Calculated properties

At the DFT-LDA level, ordered In₀.₅Ga₀.₅Sb (space group No. 156) shows a lowest optical phonon at the zone centre (negative if imaginary) of 32.07 cm⁻¹. According to r2SCAN meta-GGA, ordered Sc₀.₇₅Al₀.₂₅N (space group No. 47) (+1.5% biaxial strain in the (100) plane) (remark: doubtful: two programs disagree under PBEsol) has a lowest optical phonon at the zone centre (negative if imaginary) of -158.2 cm⁻¹.